{"formula": "Li1 S2 Ta1", "sg": "P21/m, No. 11", "xc": "r²SCAN", "mass per unit volume [g/cm^3]": 6.49, "energy above the lowest-energy combination of other phases [meV/atom]": 90, "cohesive energy Ec [eV atom⁻¹]": 5.22, "total DOS at the Fermi energy [per eV per atom]": 0.20}